| Crystal | Space group | Case | Theory | Total magnetic moment per atom [μ_B/atom] |
|---|---|---|---|---|
| Fe2Co3Pt | Cmmm | -3% biaxial strain in the (001) plane | DFT-PBE | 1.84 |